Calculated properties

Task: estimate the GGA-PBEsol result for Zn3SSeTe (Imm2) (-1.5% uniaxial strain along [010]).
Answer: hole conductivity effective mass (directional harmonic mean) 0.228 mₑ, strain energy per atom 1.412 meV atom⁻¹ and longitudinal stress in uniaxial tension (+) or compression (−) -1.221 GPa